Calculated properties

* amorphous SiO2 with 1.4 free OH per nm², etch step (*O)3Si(OH) + HF(g) → (*O)3SiF + H2O(g) (HF replacing OH), at the Si that starts bonded to O at 1.62, O at 1.64, O at 1.64 and O at 1.66 Å, whose 1.62 Å bond breaks, 1.45 nm² cell: rev-vdW-DF2//r2SCAN+rVV10 (remark: not checked against measurements; one patch of a glass that a learned potential made; one site of one small amorphous model; the surface is metastable, as it has a lower form) adsorption energy before reaction (negative if bound) -0.59 eV